Computed values

With r²SCAN, we obtain for Ca₂Hg in Pnma, orthorhombic a Fermi velocity (RMS average) of 3.54 10⁵ m/s and an anisotropy ratio of the plasma frequency (max/min) of 1.79.
Calculations on PbIn₂O₄ in Fd3̄m, cubic with r²SCAN yield a highest Γ-point phonon frequency without LO–TO splitting of 572 cm-1, a position of the strongest IR band of 343 cm-1, a fraction of the total IR intensity in the strongest line of 84 %, a maximum IR mode intensity of 4312 km/mol per formula unit and a total IR intensity per unit volume of 47.84 km/mol per Å³.
With r2SCAN+rVV10, we obtain for K₂PdH₄ in I4/mmm, tetragonal a magnetic moment of 0.0 μB/atom.
With HSE06+D3, we obtain for CuSe₂Br in P2₁/c, monoclinic a theoretical band-gap energy of 1.9 eV.
With HSE06, on the structure from r2SCAN, of the electrons alone, at long wavelengths, we obtain for calcium scandium silicate in Ia3̄d, cubic a n_HSE06 of 1.782 and a birefringence at the HSE06 level of 0.000.
Calculations on Cs₆HTe₂F in Fm3̄m, cubic with r2SCAN+rVV10 yield a formation energy from the elements of -1.4 eV/atom.
With r²SCAN, we obtain for RbKCoH5 in Imma a formation energy from the elements of -0.2 eV/atom.
With r2SCAN, from the optical spectrum, we obtain for KBaBi₂O₆ in Fm3̄m, cubic a Drude plasma frequency of 3.98 eV.